Simulation summary

PtCoGeSi (Pmn21) was studied in PBE, where its DOS at EF equals 0.198 states/eV per atom. Within PBEsol, Ru3Rh2Al5 (P4/mmm, tetragonal) (+2% biaxial strain in the (100) plane) (remark: doubtful: the k-mesh, or the interpolation on it, may be too coarse) is found to have a DOS at EF of 0.564 states/eV per atom. When Fe (bcc, Im-3m) is measured, the Young's modulus is 200 GPa (298 K). When Fe (α, Im-3m) is measured, the shear modulus is 82 GPa (293 K). Fe (Fm-3m, cubic) was studied in PBEsol, where its DOS at EF equals 1.664 states/eV per atom, its average band velocity magnitude at EF equals 3.717 10⁵ m/s, its spin polarization near EF equals -11.01 %, its Voigt–Reuss–Hill shear modulus equals 188.6 GPa, its aggregate Young's modulus Y (VRH) equals 467.1 GPa and its c11 equals 451.8 GPa. CdPbSeTe (P3m1, trigonal) (on the lattice of CdHgSeTe) was studied in PBE, where its DOS at EF equals 0.048 states/eV per atom. Within r²SCAN, NbSiC2 (P63mc, hexagonal) is found to have a DOS at EF of 0.380 states/eV per atom. HfFeSe (F-43m, cubic) (+2.4% uniaxial strain along [111], other dimensions held) was studied in LDA, where its DOS at EF equals 0.140 states/eV per atom. rock-salt InN (Fm-3m, cubic) (+0.75% shear strain between [110] and [001]) was studied in WC, where its DOS at EF equals 0.004 states/eV per atom. Fe2CoNi (P4/mmm, tetragonal) (-2.25% uniaxial strain along [100], other dimensions held) was studied in rev-vdW-DF2, where its DOS at EF equals 1.262 states/eV per atom, its average band velocity magnitude at EF equals 2.692 10⁵ m/s, its spin polarization near EF equals -12.04 % and its highest spin moment of any atom equals 2.346 μ_B. Pb2HfNbO6 (P4/mmm, tetragonal) (+1% uniaxial strain along [001], other dimensions held) was studied in PBEsol, where its DOS at EF equals 0.407 states/eV per atom, its strain energy equals 1.286 meV per atom and its uniaxial stress (tension positive) equals 3.166 GPa. Within PBE, gamma′-Fe4C is found to have a DOS at EF of 1.197 states/eV per atom, a spin polarization near EF of -82.19 % and a highest spin moment of any atom of 3.073 μ_B. Y2MnAlO6 (P4/mmm, tetragonal) was studied in LDA (remark: doubtful), where its DOS at EF equals 0.226 states/eV per atom and its highest spin moment of any atom equals 1.897 μ_B. Within r²SCAN, GeSb (Fm-3m, cubic) (+3% biaxial strain in the (001) plane) is found to have a DOS at EF of 0.491 states/eV per atom, an average band velocity magnitude at EF of 13.95 10⁵ m/s, a strain energy of 21.53 meV per atom and a mean biaxial stress (tension positive) of 4.188 GPa. Bi2SbSe3 (P-3m1, trigonal) (on the lattice of Bi2SbTe3) was studied in LDA (remark: doubtful), where its DOS at EF equals 0.573 states/eV per atom. CuZn7C2 (P4/mmm, tetragonal) was studied in AM05 (remark: doubtful), where its DOS at EF equals 0.326 states/eV per atom. CdCu3O4 (Pm, monoclinic) (+3.6% biaxial strain in the (001) plane) was studied in PBEsol, where its DOS at EF equals 0.666 states/eV per atom and its mean biaxial stress (tension positive) equals 4.196 GPa. TaZn2 (Fd-3m, cubic) was studied in r2SCAN+SOC, where its DOS at EF equals 0.385 states/eV per atom. TlBPAs (R3m, rhombohedral) was studied in r²SCAN, where its DOS at EF equals 0.083 states/eV per atom. Within PBE+D3(BJ), AgInS2 (P3m1) is found to have a DOS at EF of 0.206 states/eV per atom and an average band velocity magnitude at EF of 2.140 10⁵ m/s. NiNbMo2 (Fm-3m, cubic) (on the lattice of TiNbMo2) was studied in PBEsol, where its DOS at EF equals 1.780 states/eV per atom. Within PW91, PbGe (F-43m) (at 4 GPa) is found to have a DOS at EF of 0.146 states/eV per atom. PbSc2NbO6 (R32, rhombohedral) was studied in PBEsol, where its DOS at EF equals 0.595 states/eV per atom. Nb2S5 (C2/m, monoclinic) was studied in LDA, where its DOS at EF equals 0.033 states/eV per atom. WMn (Cmmm) (+2.25% shear strain between [100] and [001]) was studied in PBE, where its DOS at EF equals 0.832 states/eV per atom, its average band velocity magnitude at EF equals 4.511 10⁵ m/s, its spin polarization near EF equals 38.14 %, its highest spin moment of any atom equals 1.565 μ_B, its strain energy equals 2.704 meV per atom and its shear stress σs equals 2.756 GPa. Si4Ge3C (P-43m, cubic) (-1.5% uniaxial strain along [111]) was studied in MS2, where its DOS at EF equals 0.029 states/eV per atom.